Calculated properties

Zr–O bond cleavage in ZrF3-OZr(OH)3 (a cluster model of ZrO2) by H3PO4 in aqueous solution, 3 extra explicit H2O, [etchant] = 1 M, incoming ligand coordinates to the metal first / ωB97M-V/SMD//B3LYP-D4 (remark: this method missed its lab check; the metal has fewer neighbors than in many solids, so may react far more easily than its film; the metal may hold too few waters; ωB97M-V's barriers on metals are below measured ones; forms with a further bridge, which can be much lower, were left out) / continuum solvation part of the Gibbs energy barrier at 25 °C -106.1 kJ/mol / zero-point part of the Gibbs energy barrier at 25 °C -3.9 kJ/mol / entropic (-TΔS) part of the Gibbs energy barrier at 25 °C -0.8 kJ/mol